formula & case & functional & remark & vertical ionization energy [eV] & adiabatic ionization potential [eV] & vertical electron affinity EA_v [eV] & EA_ad [eV] & anion vertical detachment energy [eV] \\
\hline
gaseous Si(NEtMe)(OMe)2 & name: (ethylmethylamido)dimethoxosilicon & B2GP-PLYP-D3(BJ)//ωB97X-D3(BJ) & not checked against measurements & 7.00 & 5.47 & 0.32 & 1.18 & 2.03 \\